First-principles data

Q: What does scalar-relativistic CCSD(T) give for an isolated pair of neutral Sr and I atoms (lowest electronic state found, relative to the separate atoms) (remark: not checked against measurements)?
A: The interaction energy (0.9 Å apart) is 393.9 eV, the interaction energy (1 Å apart) is 263.3 eV, the interaction energy (1.1 Å apart) is 181.8 eV, the interaction energy (1.2 Å apart) is 127.3 eV, the interaction energy (1.3 Å apart) is 89.96 eV and the interaction energy (1.4 Å apart) is 64.13 eV.

Task: estimate the HSE06 on r²SCAN geometries result for 4H-SiC (space group P6₃mc) in which Al replaces 2.08% of the C atoms (1.0×10²¹ cm⁻³) (periodic array of neutral dopants, site beside 4 Si (hexagonal), at the undoped r2SCAN lattice, site symmetry 3m, no spin-orbit coupling) (remark: not checked against measurements; another form is close in energy, and other methods may prefer it; the valence band edge is ill-defined).
Answer: theoretical mean energy of the majority-spin impurity band in the gap (above the valence band edge) 0.84 eV, theoretical bottom of the majority-spin impurity band in the gap (above the valence band edge) 0.77 eV, theoretical top of the majority-spin impurity band in the gap (above the valence band edge) 0.94 eV, filling of the majority-spin impurity band in the gap 100 %, share on Al of the majority-spin impurity band in the gap 19 % and share on Al's neighbors of the majority-spin impurity band in the gap 29 %

Task: estimate the PBE0-D3(BJ)/SMD//B3LYP-D4 with no outer waters result for the aqueous-phase ligand exchange equilibrium [Ga(H₂O)₆]³⁺ + C₃H₃NS ⇄ [Ga(C₃H₃NS)(H₂O)₅]³⁺ + H₂O (ligand, in any protonation state: thiazole) (remark: the same calculation in ωB97M-V/SMD missed its lab check; the method's mean absolute error on like measurements is 8.8 log units).
Answer: log10 of the binding constant at 25 °C 2.5

Task: estimate the ωB97M-V//r²SCAN+rVV10 result for Si(OEt)4 adsorbed on amorphous HfO2 with 6.7 OH per nm² (coverage 0.84 per nm², intact) (remark: not checked against measurements; one small patch, and a learned potential made the glass; a bond of the surface opens).
Answer: adsorption energy (negative if bound) -2.06 eV

Task: estimate the harmonic transition-state theory on optB88-vdW//rev-vdW-DF2 result for dissociation of adsorbed NHNH into 2 adsorbed NH on Ni(111) (remark: the same calculation in rev-vdW-DF2 missed its lab check on barriers).
Answer: log10 of the forward rate constant in s⁻¹ (200 °C) 8.9, log10 of the forward rate constant in s⁻¹ (300 °C) 9.7, log10 of the forward rate constant in s⁻¹ (400 °C) 10.2, log10 of the backward rate constant in s⁻¹ (300 °C, per site at unit coverages) -6.5 and log10 of the reaction probability per collision from the gas (300 °C) 0.0

Q: What does HSE06 give for Pb on In's site in zinc-blende InAs (F-43m) (with the pure elements as reservoirs) (remark: not checked against measurements)?
A: The formation energy with Fermi level in mid gap is 0.81 eV, the most stable charge with Fermi level in mid gap is 1 e and the formation energy with Fermi level at valence band top (charge +1) is 0.60 eV.

Task: estimate the PBE0-D3(BJ) result for the gas-phase reaction Ta(NtBu)(OiPr)3 → Ta(NtBu)(OH)(OiPr)2 + propene (remark: not checked against measurements).
Answer: reaction enthalpy at 298 K 82.6 kJ/mol and reaction entropy at 298 K and 1 bar 201 J/(mol K)

Task: estimate the PBEsol ΔSCF on r²SCAN+rVV10 geometries result for a C atom (bonded to 3 H and Al; C-Al 2.00 Å; one of 2 alike) of intact adsorbed AlMe3 on a-InGaZnO₄ with OH coverage of 6.9 nm⁻² (coverage 0.86 per nm²) (remark: its lab check passed, but had no case like this; one small patch, and a learned potential made the glass; the surface is metastable, as it has a lower form; at best metastable, as a reacted form is lower).
Answer: core-level C 1s binding energy (from the vacuum level of the adsorbate-free surface, calibrated to one measured line) 287.90 eV

Task: estimate the ωB97M-V/SMD//B3LYP-D4 with 12 explicit outer waters and a learned potential's vibrations result for the aqueous conversion of [Ce(SO4)2(OH)(H2O)3]⁻ (dodecahedral, singlet, ligand bound by 4 sulfuryl O) to [Ce(SO4)2(OH)(H2O)4]⁻ (capped square antiprismatic, singlet, ligand bound by 4 sulfuryl O) (balanced by liquid water; ligand, in any protonation state: sulfate) (remark: not checked against measurements; unsure by about 10 kJ/mol).
Answer: standard Gibbs energy change at 25 °C 22.0 kJ/mol

Task: estimate the ωB97X-D3(BJ) result for gaseous InCl2(NMe3)⁺ (singlet, cation of: dichloro(trimethylamine)indium).
Answer: Hirshfeld charge on the In atom 0.76 e, Hirshfeld charge on each Cl atom -0.14 e and Hirshfeld charge on the trimethylamine ligand 0.51 e

Task: estimate the r²SCAN+rVV10 result for the reaction Sn-O + HF → Sn-F + H-O of one molecule with one Sn-O bond in SnO₂ (amorphous) (at one 2.05 Å bond picked for a low transition state, with the attacked Sn bonded to 5 O, and the leaving O to 3 Sn at angles of 106° and 126° to the bond) (remark: a learned potential made the glass; other bonds change too; the molecule falls apart with no barrier; the attacked bond doesn't fully break).
Answer: zero-point correction to the reaction energy (from the free gas and the empty glass) 0.11 eV

Q: What does ωB97M-V//ωB97X-D3(BJ) give for the reaction LaOCl⁺(g) → LaO⁺(g) + Cl(g) (remark: not checked against measurements)?
A: The dissociation energy at 0 K is 1.25 eV.

Q: What does ωB97M-V/SMD//B3LYP-D4 give for the H₃O⁺-promoted hydrolysis of the Si–N bond of the Si3N4 model cluster Si(OH)₃-NH₂ in water (6 further explicit waters, etchant at 1 mol/L, associative path) (remark: this method missed its lab check; ωB97M-V's Si-N barriers are far below those from measured etch rates)?
A: The gas-phase electronic part of the Gibbs energy barrier at 25 °C is 20.0 kJ/mol, the continuum solvation part of the Gibbs energy barrier at 25 °C is 8.4 kJ/mol, the zero-point part of the Gibbs energy barrier at 25 °C is -6.0 kJ/mol, the thermal enthalpy part of the Gibbs energy barrier at 25 °C is -2.5 kJ/mol and the entropic (-TΔS) part of the Gibbs energy barrier at 25 °C is 4.8 kJ/mol.

Q: What does r2SCAN give for Os vacancy in OsSi (Pm-3m) (remark: not checked against measurements; uses lower magnetic states in which it wasn't relaxed)?
A: The migration volume is 8.2 Å³ and the magnitude of the saddle's imaginary frequency is 3.7 THz.

Q: What does PBEsol + Landauer transport give for the fcc Cu(111)/Cu(111) interface with 3 × 10¹⁴ B atoms/cm² between the two sides (listed from the bottom up, close-packed rows parallel, the two leads aligned) (remark: the same calculation in r2SCAN missed its lab check on sharp joins of pure metals; an idealized interface)?
A: The specific resistance is 0.195 fΩ m², the mean electron reflection probability is 17.8 % and the Landauer conductance per area is 0.9160 ×10¹⁵ S/m².

Q: What does HSE06 give for a substitutional Sb impurity at the Al site (Sb(Al)) in alpha-alumina (charge +1, spin 1/2, about C3 symmetry) (remark: this charge is never the stable one)?
A: The net spin on all the Al atoms is 0.00 electrons, the net spin on all the O atoms is 0.66 electrons and the net spin on all the Sb atoms is 0.34 electrons.

Task: estimate the transition-state theory on HSE06-D3(BJ)//r²SCAN+rVV10 result for MoOF4 adsorbed on a full inhibitor layer of (dimethylamino)trimethylsilane (bound by SiMe3(NMe2) + H* → SiC3H9* + C2H7N; 2.8 per nm²) on amorphous SiO2 with 4.1 OH per nm² (1.45 nm² cell) (remark: not checked against measurements; one patch of a glass that a learned potential made; the slab has a lower form; with estimated vibrations).
Answer: log10 of the rate constant of molecular desorption in s⁻¹ (250 °C) 12.1 and log10 of the rate constant of molecular desorption in s⁻¹ (400 °C) 13.0

Q: What does harmonic transition-state theory on RPBE//rev-vdW-DF2 give for the reaction CH3CCH* → CH2CCH* + H* on Rh(211)?
A: The log10 of the forward rate constant in s⁻¹ (200 °C) is 6.7, the log10 of the forward rate constant in s⁻¹ (300 °C) is 7.7, the log10 of the forward rate constant in s⁻¹ (400 °C) is 8.4, the log10 of the backward rate constant in s⁻¹ (300 °C, per site at unit coverages) is 7.6 and the log10 of the reaction probability per collision from the gas (300 °C) is 0.0.

Q: What does HSE06 give for a substitutional N impurity at the O site next to a substitutional F impurity at the O site (N(O)–F(O)) in monoclinic gallium oxide (charge +1, spin 1/2, on the O site with 3 Ga at a mean 1.91 Å and the O site with 3 Ga at a mean 1.87 Å, about C1 symmetry, nucleus: O with 3 Ga at 1.84 to 1.97 Å, 2.69 Å from the atom with the most spin)?
A: The net p spin on the atom (in its PAW sphere) is 0.043 electrons.

Task: estimate the HSE06 result for Pca21-phase ZrO₂ with Mo on 6.25% and vacancies on 3.12% of the cation sites, the vacancies compensating the dopant charge (stress-free, one quasi-random Zr29Mo2O64 cell) (remark: not checked against measurements).
Answer: Hill bulk modulus 144 GPa and Hill shear modulus 85 GPa

Q: What does r2SCAN give for the bcc Mo(110) / δ-Ni2Si(010) junction (listed from the bottom up, matched at 9:2 surface cells, strained by up to 2.4%, each crystal's close-packed rows turned from the last one's by 6°) (remark: an idealized interface)?
A: The net Bader charge per area of the lower Mo is 2.7 e/nm² and the net Bader charge per area of the upper Ni2Si is -2.7 e/nm².

Task: estimate the harmonic transition-state theory on r²SCAN+rVV10//rev-vdW-DF2 result for SiHI* → SiI* + H* on the Si-terminated tetragonal WSi₂(112) surface (remark: the same calculation in rev-vdW-DF2 missed its lab check on barriers; the barrier may be too low, as DFT didn't follow the whole path).
Answer: log10 of the forward rate constant in s⁻¹ (200 °C) 6.4, log10 of the forward rate constant in s⁻¹ (300 °C) 7.5, log10 of the forward rate constant in s⁻¹ (400 °C) 8.3 and log10 of the backward rate constant in s⁻¹ (300 °C, per site at unit coverages) 5.6

Task: estimate the r²SCAN+rVV10 result for rock salt-type Al₀.₇₅Sc₀.₂₅N:Gd (12.5% of cations) (stress-free, one quasi-random Al30Sc12Gd6N48 cell).
Answer: effective coordination number of N 5.1 and mean bond length of N 2.101 Å

Q: What does RPBE//rev-vdW-DF2 give for the reaction CH3CH2CH3* → CH3CH2CH2* + H* on Al-terminated γ-TiAl(110) (remark: the reactant is unbound in this method, so this means little)?
A: The activation barrier from the adsorbed reactant is 1.74 eV.